orthorhombic ZrVZn (Imma, orthorhombic) / DFT-LDA (remark: doubtful: it includes the strain energy of another functional's geometry) / energy of mixing from ZrV2 and ZrZn2 in the Fd-3m structure 21.49 meV/atom